First-principles data

compound, space group, functional, remark, result
orthorhombic CuLaBaTeSe2, "Cmcm, no. 63", r2SCAN+rVV10, elastically unstable, single-crystal elastic constant C11 96.1 GPa; single-crystal elastic constant C12 29.0 GPa; single-crystal elastic constant C13 13.5 GPa; single-crystal elastic constant C22 47.5 GPa; single-crystal elastic constant C23 23.4 GPa; single-crystal elastic constant C33 74.0 GPa
monoclinic BaB2S4, "Cc, no. 9", r2SCAN, -, single-crystal elastic constant C11 45.8 GPa; single-crystal elastic constant C12 24.3 GPa; single-crystal elastic constant C13 27.7 GPa; single-crystal elastic constant C22 48.4 GPa; single-crystal elastic constant C23 23.1 GPa; single-crystal elastic constant C33 86.7 GPa
tetragonal V3S, "I-42m, no. 121", r2SCAN, -, single-crystal elastic constant C11 315 GPa; single-crystal elastic constant C12 150 GPa; single-crystal elastic constant C13 151 GPa; single-crystal elastic constant C33 390 GPa; single-crystal elastic constant C44 102 GPa; single-crystal elastic constant C66 129 GPa
ScGaO3, P63/mmc, r2SCAN, -, single-crystal elastic constant C11 321 GPa; single-crystal elastic constant C12 158 GPa; single-crystal elastic constant C13 146 GPa; single-crystal elastic constant C33 293 GPa; single-crystal elastic constant C44 115 GPa
monoclinic Gd2GeO5, "C2/c, no. 15", r2SCAN, -, single-crystal elastic constant C11 180 GPa; single-crystal elastic constant C12 52.5 GPa; single-crystal elastic constant C13 63.8 GPa; single-crystal elastic constant C22 137 GPa; single-crystal elastic constant C23 4.0 GPa; single-crystal elastic constant C33 149 GPa
CsHoZnTe3, Cmcm, r2SCAN+rVV10, -, single-crystal elastic constant C11 56.8 GPa; single-crystal elastic constant C12 13.7 GPa; single-crystal elastic constant C13 9.0 GPa; single-crystal elastic constant C22 28.8 GPa; single-crystal elastic constant C23 10.9 GPa; single-crystal elastic constant C33 70.5 GPa
monoclinic Ga3Ca2Ba2, "C2/m, no. 12", r2SCAN, -, single-crystal elastic constant C46 -8.9 GPa
orthorhombic Ag2La3N, "Cmmm, no. 65", r2SCAN, -, single-crystal elastic constant C44 21.2 GPa; single-crystal elastic constant C55 34.0 GPa; single-crystal elastic constant C66 21.2 GPa